First-principles data

Within r2SCAN, a Ga atom (bonded to 4 O; 3.97 Å from the defect) at an O vacancy (charge +2; the missing O was bonded to 4 In; nearest metals In at 2.3 Å, In at 2.5 Å, In at 2.6 Å, Zn at 3.2 Å and In at 3.4 Å) in a-InGaZnO (In:Ga:Zn = 4:2:3) (remark: not checked against measurements; a learned potential made the glass; without the cell's charged background, about 0.2 eV higher per unit of positive charge; with the core hole its sign may differ) is found to have an initial-state ΔBE(Ga 1s) vs. the Ga mean in the defect-free film of -0.06 eV and a Ga 1s binding energy shift in the initial-state approximation, relative to the same atom without the defect of -0.18 eV.